DFT results

When the Mn + I system (two neutral atoms in free space) (spin treatment: unrestricted, state: lowest found) is calculated with scalar-relativistic r2SCAN, the ⟨S²⟩ at 0.7 Å is 2.01, the ⟨S²⟩ at 0.8 Å is 0.00, the ⟨S²⟩ at 0.9 Å is 0.00, the ⟨S²⟩ at 1 Å is 2.01, the ⟨S²⟩ at 1.1 Å is 2.02 and the ⟨S²⟩ at 1.2 Å is 6.01.

When low-density a-InGaZnO4 (ρ = 5.53 g/cm³) (melt-quench model no. 8, without defects) is calculated with HSE06 ΔSCF on r2SCAN geometries (remark: such values missed their lab check; a learned potential made the glass), the shift of the mean ΔBE (O 1s − In 3d) from its value in crystalline In2O3 is 0.19 eV, the change in the mean core-level separation Eb(O 1s) − Eb(Ga 2p) compared with the β-Ga2O3 crystal is -0.35 eV and the shift of the mean ΔBE (O 1s − Zn 2p) from its value in crystalline ZnO is -0.13 eV.

When N(CH3)3 adsorbate on Al3Ti(110), Al-terminated is calculated with optB88-vdW//rev-vdW-DF2 (remark: the same calculation in rev-vdW-DF2 missed its lab check), the E_ads (negative if bound) is -1.10 eV and the formation energy relative to CH4(g), NH3(g) and H2(g) is 1.52 eV.

We ran optB86b-vdW on r2SCAN geometries on Na diffusion by exchange with a vacancy in cobalt disilicide [Fm-3m] (substituting for Si, as a complex with a vacant Si site) (remark: not checked against measurements; the host rearranges differently round the pair and the lone vacancy) and found that its vacancy–solute binding energy, positive for attraction is 1.80 eV.

When A15 Mo3Sn [Pm-3n] is calculated with DFT-r2SCAN (remark: not checked against measurements), the ρ₀λ figure of merit in the constant-mean-free-path approximation is 9.84 ×10⁻¹⁶ Ω m².

When the reaction MoO2Cl2 → MoO2Cl* + Cl* at a full inhibitor layer of acetylacetone (enol) (bound by Hacac → C5H7O2* + ½ H2; 2.7 per nm²) on bare (110) face of tungsten (in-plane cell area 1.48 nm², pressure of the gas 10 Pa) is calculated with transition-state theory on rev-vdW-DF2//r2SCAN+rVV10 (remark: not checked against measurements; from a constrained structure, not a true saddle; the top may be a constrained point on the way into the layer; with estimated vibrations), the log10(k/s⁻¹) from the adsorbed state at 400 °C is 5.2.

When an In atom (bonded to 5 O; to 6 O without the defect; 3.45 Å from the defect) at an O vacancy (charge 0; the missing O was bonded to 1 In, 1 Ga and 1 Zn; nearest metals Zn at 1.5 Å, Ga at 1.7 Å, In at 2.7 Å, Zn at 3.2 Å and Zn at 3.4 Å) in amorphous indium gallium zinc oxide with an atomic ratio of In:Ga:Zn = 5:1:6 is calculated with DFT-r2SCAN (remark: not checked against measurements; a learned potential made the glass; it may ionize in a larger cell; with the core hole its sign may differ), the In 1s binding energy shift without final-state effects, relative to the In average in the defect-free film is -0.15 eV and the initial-state In 1s core-level binding energy shift relative to the same atom in the defect-free structure is -0.17 eV.

We ran transition-state theory on RPBE with PBEsol's prefactor on an individual Cl atom on the (0001) surface of Ti (remark: the same calculation in r2SCAN+rVV10 missed its lab check on barriers) and found that its adatom hop rate per path along the easy diffusion direction at 25 °C is 1.8e+09 s⁻¹, its adatom hop rate per path along the easy diffusion direction at 100 °C is 8.1e+09 s⁻¹, its adatom hop rate per path along the easy diffusion direction at 250 °C is 4.6e+10 s⁻¹ and its adatom hop rate per path along the easy diffusion direction at 400 °C is 1.2e+11 s⁻¹.

We ran transition-state theory on optB88-vdW//r2SCAN+rVV10 on HfCl4 adsorbed on a full inhibitor layer of methanesulfonic acid (bound by MeSO3H → CH3SO3* + ½ H2; 5.4 per nm²) on bare (111) face of copper (in-plane cell area 1.48 nm², pressure of the gas 10 Pa) (remark: not checked against measurements; the reference layer relaxed to a lower form; with estimated vibrations) and found that its lg θeq for molecular adsorption at 250 °C, with no reactions considered is -2.1.

When the gas-phase dissociative ionization e⁻ + SnMe3(CH2Ph) → SnMe2(CH2Ph) + CH3⁺ + 2 e⁻ is calculated with PBE0-D3(BJ)//ωB97X-D3(BJ) (remark: not checked against measurements), the thermodynamic energy threshold E_thr at 0 K is 12.82 eV.

When an In atom (bonded to 6 O; 2.34 Å from the defect) at interstitial H (charge +1; as a hydroxyl; nearest metals In at 2.3 Å, Zn at 2.5 Å, In at 2.6 Å, In at 2.6 Å and In at 2.9 Å) in amorphous In-Zn-O with In:Zn = 1:1 is calculated with DFT-r2SCAN (remark: not checked against measurements; a learned potential made the glass; without the cell's charged background, about 0.2 eV higher per unit of positive charge; with the core hole its sign may differ), the In 1s binding energy shift without final-state effects, relative to the In average in the defect-free film is 0.16 eV and the initial-state In 1s core-level binding energy shift relative to the same atom in the defect-free structure is 0.04 eV.

When the gas-phase ligand exchange MoO2F2 + Al(CH3)2Cl → MoO2ClF + Al(CH3)2F is calculated with ωB97X-D3(BJ), the Mo-Cl distance (new bond, first product) is 2.24 angstrom, the MBO of the newly formed Mo–Cl bond in product 1 is 0.99, the q_Hirshfeld(Mo) in product 1 is 0.99 e, the r(Al–F) for the bond formed in the second product is 1.67 angstrom, the Mayer bond order of the new Al-F bond in the second product is 1.06 and the Hirshfeld atomic charge of Al in the second reaction product is 0.65 e.

When N at the Σ7 (321)[-111] symmetric tilt grain boundary in bcc Mo (areal solute density 1/0.93 nm⁻²) is calculated with DFT-r2SCAN (remark: only its sign was checked against measurements), the ΔW_sep per solute atom (Rice-Wang), as-cleaved solute site, negative for embrittlement is -0.44 eV and the change in work of separation per unit area (solute left in its as-cleaved position) is -0.08 J/m^2.

When the gas-phase bond fission of AlHBr yielding AlH + Br is calculated with B2GP-PLYP-D3(BJ)//ωB97X-D3(BJ) (remark: not checked against measurements), the energy required to break the bond at T = 0 K is 3.00 eV.

When the aqueous cleavage of the P-O bond of PO(OH)2-OSi(OH)3 (a cluster model of phosphosilicate glass) by HF2⁻ (3 further explicit waters, etchant at 1 mol/L, associative path) is calculated with LC-ωPBE-D3(BJ)/SMD//B3LYP-D4 (remark: this method missed its lab check), the activation free energy at 25 °C (largest rise from the reactants or any earlier minimum) is 110.0 kJ mol⁻¹ and the log10(k_Eyring/s⁻¹) per bond at 25 °C with 1 mol/L etchant is -6.5.

When gaseous BiBr3 (name: bismuth tribromide) is calculated with ωB97X-D3(BJ), the Hirshfeld charge on Bi is 0.53 e and the Hirshfeld (stockholder) charge of each Br atom is -0.18 e.

We ran HSE06-D3//r2SCAN+rVV10 on MgCp2 adsorbed on bare bixbyite In2O3(111) (intact molecule, surface coverage 0.56 nm^-2) (remark: not checked against measurements; partly dissociated, with a bond stretched by over 18%) and found that its adsorption energy E_ads (negative = exothermic) is -2.08 eV.

When a Zn atom (bonded to 3 O and 1 H; to 4 O without the defect; 2.05 Å from the defect) at an O vacancy holding two H (charge +2; as one H on metal and a hydroxyl; the missing O was bonded to 2 In and 2 Zn; nearest metals In at 2.0 Å, Zn at 2.2 Å, In at 2.4 Å, Zn at 2.7 Å and Zn at 3.1 Å) in amorphous indium gallium zinc oxide with an atomic ratio of In:Ga:Zn = 3:1:1 is calculated with HSE06 on r2SCAN geometries (remark: such values missed their lab check; a learned potential made the glass), the ⁶⁷Zn C_Q is 36.8 MHz.

We ran r2SCAN+rVV10 on a surface Si atom (bonded to 3 O, and to O of the adsorbate; 2.1 Å below the adsorbate-free surface's top heavy atom) beside reacted acetylacetone (enol) (turned into C6H11O2 (with CH3 from the slab, on Si)) on (101) face of alpha-cristobalite (SiO2) bearing 4.9 silicon-bonded CH3 groups per square nanometer (adsorbed at an areal density of 0.61/nm²) (remark: other products may be lower) and found that its shortest Si–O bond is 1.61 angstrom, its largest bond length d(Si–O) is 1.62 angstrom and its substrate–adsorbate bond distance d(Si–O) is 1.64 angstrom.

We ran scalar-relativistic r2SCAN on an isolated pair of neutral Zn and Sb atoms (lowest electronic state found, the interaction energy over the bare nuclei's repulsion) (remark: not checked against measurements) and found that its screening function χ at an internuclear separation of 0.3 Å is 0.128, its screening function χ at an internuclear separation of 0.35 Å is 0.0999, its screening function χ at an internuclear separation of 0.4 Å is 0.0803, its screening function χ at an internuclear separation of 0.45 Å is 0.0644, its screening function χ at an internuclear separation of 0.5 Å is 0.0509 and its screening function χ at an internuclear separation of 0.6 Å is 0.0331.

When the product complex of the gas-phase ligand exchange TiF4 + Al(N(CH3)2)3 → Ti(N(CH3)2)F3 + Al(N(CH3)2)2F (spin multiplicity 1) is calculated with PW6B95-D3(BJ)//ωB97X-D3(BJ) (remark: not checked against measurements), the 298 K enthalpy referenced to the isolated reactants is -215.9 kJ mol⁻¹.

When B2H6/hydroxylated m-HfO2(-111), OH density 2.3 nm⁻² terminal and 2.3 nm⁻² bridging (coverage 0.76 per nm², reacted: 1 of its B on 1 O, 2 of its H on 1 Hf, rearranged, and in the adsorbate 1 B-H bond opened) is calculated with rev-vdW-DF2//r2SCAN+rVV10 (remark: not checked against measurements; other products may be lower), the adsorption energy with surface reaction, referenced to the gas-phase molecule (exothermic negative) is -1.10 eV.

When ZrNi2Si2 [I4/mmm] (crystal structure from r2SCAN) is calculated with r2SCAN with spin–orbit coupling + Boltzmann transport with a constant relaxation time (remark: the same calculation in r2SCAN missed its lab check on Hall coefficients for a constant mean free path), the ordinary low-field Hall coefficient RH for B ∥ a at 295 K (negative for electrons) is 1.46 ×10⁻¹⁰ m³/C, the normal Hall coefficient at 295 K in a weak magnetic field parallel to c (negative for n-type conduction) is 0.312 ×10⁻¹⁰ m³/C and the direction-averaged ordinary low-field Hall coefficient RH at 295 K (negative for electrons) is 1.08 ×10⁻¹⁰ m³/C.

When the first intermediate formed when water, aided by H3PO4, cleaves the Si-N bond of the silicon nitride model cluster Si(NH2)(OH)2-NHSiH3 in aqueous solution (3 further explicit waters, etchant at 1 mol/L, associative path; at this point: adduct) is calculated with B3LYP-D4/C-PCM, the Si–N_LG distance (LG: leaving group) is 1.722 angstrom.